Calculated properties

In8PbSn (C2/m), -2.4% equibiaxial strain in (010) by PBEsol => density of states within about 0.2 eV of the Fermi level 0.459 states/eV per atom, mean in-plane stress, positive in tension -0.476 GPa
Cu2PdZn3 (P4/mmm) by HSE06 => density of states within about 0.2 eV of the Fermi level 0.246 states/eV per atom